Computed values

optB88-vdW on rev-vdW-DF2 geometries predicts that an ordered monolayer of the carboxylic acid C7H6O2 (R-COOH → RCOO* + ½ H2, R = phenyl) on bare Ir(111) (4.49 molecules per nm², 2 per cell) (remark: not checked against measurements; a thicker slab probably binds a little more strongly) has a grafting energy per molecule from the vapour onto the ungrafted surface (favourable when negative) of -1.27 eV.
BEEF-vdW on rev-vdW-DF2 geometries predicts that an ordered monolayer of the amine C10H6F17N (R-NH2 → RNH2*, R = 1H,1H,2H,2H-perfluorodecyl) on bare (111)-oriented silver surface (2.32 molecules per nm², 1 per cell) (remark: not checked against measurements) has a grafting energy per molecule from the vapour onto the ungrafted surface (favourable when negative) of -1.11 eV and a bare-surface work function Φ_0 of 4.63 eV.
optB88-vdW on rev-vdW-DF2 geometries gives an ordered monolayer of the thiol C12H23F3S (R-SH → RS* + ½ H2, R = 12,12,12-trifluorododecyl) on bare (110)-oriented tantalum surface (3.26 molecules per nm², 1 per cell) (remark: not checked against measurements) a grafting energy per molecule from the vapour onto the ungrafted surface (favourable when negative) of -4.27 eV.
r2SCAN+rVV10 on rev-vdW-DF2 geometries predicts that an ordered monolayer of the carboxylic acid C13H10O2 (R-COOH → RCOO* + ½ H2, R = biphenyl-4-yl) on bare Ni(111) (3.85 molecules per nm², 2 per cell) (remark: not checked against measurements) has a grafting energy per molecule from the vapour onto the ungrafted surface (favourable when negative) of -1.87 eV and a bare-surface work function Φ_0 of 5.04 eV.
BEEF-vdW on rev-vdW-DF2 geometries gives an ordered monolayer of the thiol C6H6S (R-SH → RS* + H*, R = phenyl, H* on a surface anion) on adsorbate-free rutile-type TiO₂(110) (2.61 molecules per nm², 1 per cell) (remark: not checked against measurements; sensitive to the slab's thickness) a grafting energy per molecule from the vapour onto the ungrafted surface (favourable when negative) of -0.66 eV.